First-principles data

DD-r²SCAN predicts that the (V_O + C_O) complex in monoclinic hafnium(IV) oxide (on the O site with 4 Hf neighbours at a mean 2.20 Å and the O site with 3 Hf neighbours at a mean 2.08 Å, net spin 1 μB at charge +1 and 0 μB at charge 0) (remark: one charge is never the lowest (negative U); such values missed their lab check) has a vertical emission energy for radiative capture of an electron by the defect in charge state +1 of 2.65 eV and a vertical absorption energy for exciting an electron from the defect at charge 0 to the conduction band of 4.78 eV.